1. vacuum-separated Hf0.5Zr0.5O2 (011) slab containing 8 cation planes and constructed from the non-centrosymmetric orthorhombic structure (space group Pca2_1), 3 F⁻ added at the positive polar surface and 3 F replacing O at the negative one per 75 Å², 1×2 in-plane supercell, polar c axis, Hf planes alternating with Zr planes: r2SCAN+rVV10 (remark: not checked against measurements) mean bond length of F bound to 1 cation (at the polarization's negative face) 1.92 Å, mean Bader charge of F bound to 1 cation (at the polarization's negative face) -0.70 e, average M–F_2c bond length on the negative polar face 2.19 Å, mean net atomic charge from Bader analysis for fluorine bonded to 2 cations on the face at the negative end of the polarisation -0.77 e, average M–O_2c bond length on the negative polar face 2.02 Å, mean net atomic charge from Bader analysis for oxygen bonded to 2 cations on the face at the negative end of the polarisation -1.31 e